Simulation summary

crystal & symmetry & case & functional & computed band gap [eV] \\
\hline
Li$_{4}$AsH & I4$_{1}$/a & -1.5% uniaxial strain along [001] & HSE06@PBE & 1.55 \\